Simulation summary

PtBiBaO6 (P312, trigonal)
functional: r2SCAN meta-GGA
remark: without LO-TO splitting
top zone-centre optical mode: 636 cm-1

In2Ba (Imma, orthorhombic)
functional: r2SCAN meta-GGA
root-mean-square displacement of Ba along one axis at 0 K: 0.043 Å
root-mean-square displacement of In along one axis at 0 K: 0.042 Å

cubic strontium fluoride (Fm-3m, cubic), conduction electrons
functional: r²SCAN + SOC
600 K Seebeck coefficient when doped to 1e+18 carriers per cubic centimeter: -501 μV K⁻¹
600 K Seebeck coefficient when doped to 1e+19 carriers per cubic centimeter: -306 μV K⁻¹
600 K Seebeck coefficient when doped to 1e+20 carriers per cubic centimeter: -129 μV K⁻¹

Rh6Ti2B (Fm-3m, cubic)
functional: r2SCAN meta-GGA
plasma frequency ωp: 4.6 eV
vF,rms: 0.45 ×10⁶ m/s
density of states at the Fermi level for both spins: 0.54 per eV per atom
electron–phonon coupling constant λ: 0.31
λtr: 0.33
phonon energy ħω where cumulative λtr(ω) reaches λtr/2: 19 meV

NiSi2P3 (Imm2, orthorhombic)
functional: r2SCAN meta-GGA
Ni rms displacement from equilibrium along a, ⟨u_a²⟩^(1/2), at 298 K: 0.095 Å
root-mean-square displacement of nickel atoms along b at 298 K: 0.076 Å
rms thermal displacement of Ni atoms parallel to c at 298 K: 0.074 Å
Si rms displacement from equilibrium along a, ⟨u_a²⟩^(1/2), at 298 K: 0.076 Å
root-mean-square displacement of silicon atoms along b at 298 K: 0.078 Å
rms thermal displacement of Si atoms parallel to c at 298 K: 0.078 Å

Sn4Li5Na (R3m, rhombohedral)
functional: r²SCAN + SOC
remark: The undoped crystal's own electrons and holes change the coefficient by 10 μV/K or more up to 10²¹ per cm³ at 300 K, up to 10²¹ at 600 K and up to 10²¹ at 900 K, and the second set's often at heavier doping and lower temperature too. Those values, of which some even have their sign reversed, hang on the overlap, and on giving electrons and holes the same relaxation time. r2SCAN can close a real gap. HSE06 gives these bands no gap
intrinsic conductivity per unit relaxation time (σ/τ) at T = 300 K: 150 ×10¹⁸ per Ω m s
intrinsic conductivity per unit relaxation time (σ/τ) at T = 600 K: 150 ×10¹⁸ per Ω m s
intrinsic conductivity per unit relaxation time (σ/τ) at T = 900 K: 150 ×10¹⁸ per Ω m s

In2MgGeN4 (I-42m, tetragonal)
functional: r2SCAN meta-GGA
rms thermal displacement of Mg atoms parallel to c at 298 K: 0.078 Å
r.m.s. amplitude of thermal vibration of Mg transverse to the c-axis at T = 298 K: 0.074 Å
rms thermal displacement of In atoms parallel to c at 298 K: 0.071 Å
r.m.s. amplitude of thermal vibration of In transverse to the c-axis at T = 298 K: 0.067 Å
rms thermal displacement of Ge atoms parallel to c at 298 K: 0.060 Å
r.m.s. amplitude of thermal vibration of Ge transverse to the c-axis at T = 298 K: 0.060 Å

M-europium orthotantalate
functional: r2SCAN meta-GGA
root-mean-square displacement of Eu along one axis at 0 K: 0.030 Å
root-mean-square displacement of Ta along one axis at 0 K: 0.027 Å
root-mean-square displacement of O along one axis at 0 K: 0.055 Å

antiperovskite TlSc3C, conduction electrons
functional: HSE06 + SOC
600 K Seebeck coefficient when doped to 1e+18 carriers per cubic centimeter: -11 μV K⁻¹
600 K Seebeck coefficient when doped to 1e+19 carriers per cubic centimeter: -16 μV K⁻¹
600 K Seebeck coefficient when doped to 1e+20 carriers per cubic centimeter: -59 μV K⁻¹
600 K Seebeck coefficient when doped to 1e+21 carriers per cubic centimeter: -83 μV K⁻¹

NiMgO2 (R-3m, rhombohedral)
functional: r²SCAN+U
root-mean-square displacement of Mg along one axis at 298 K: 0.064 Å
root-mean-square displacement of Ni along one axis at 298 K: 0.059 Å
root-mean-square displacement of O along one axis at 298 K: 0.064 Å

TeSe2 (R-3m, rhombohedral), hole transport
functional: HSE06 + SOC
300 K Seebeck coefficient when doped to 1e+18 carriers per cubic centimeter: 492 μV K⁻¹
300 K Seebeck coefficient when doped to 1e+19 carriers per cubic centimeter: 326 μV K⁻¹
300 K Seebeck coefficient when doped to 1e+20 carriers per cubic centimeter: 200 μV K⁻¹
300 K Seebeck coefficient when doped to 1e+21 carriers per cubic centimeter: 70 μV K⁻¹

cesium lithium sulfate (CsLiSO4) (Pnma, orthorhombic)
functional: r2SCAN meta-GGA
remark: has imaginary modes; without LO-TO splitting
top zone-centre optical mode: 1203 cm-1

MoWSeS3 (P-6m2, hexagonal)
functional: r2SCAN meta-GGA
remark: signs depend on the cell's orientation
second harmonic generation (SHG) coefficient d22: -13.8 pm/V

chalcopyrite Ga2AsP
functional: r2SCAN meta-GGA
average vibrational frequency of the gallium atoms: 178 cm-1
average vibrational frequency of the arsenic atoms: 191 cm-1
average vibrational frequency of the phosphorus atoms: 316 cm-1

monoclinic potassium yttrium tungstate
functional: r2SCAN meta-GGA
average vibrational frequency of the potassium atoms: 124 cm-1
average vibrational frequency of the yttrium atoms: 184 cm-1
average vibrational frequency of the tungsten atoms: 202 cm-1
average vibrational frequency of the oxygen atoms: 465 cm-1

TiPb3O5 (P21, monoclinic)
functional: r2SCAN meta-GGA
remark: signs depend on the cell's orientation
piezo constant e34: -0.33 C m⁻²
piezo constant e36: 0.03 C m⁻²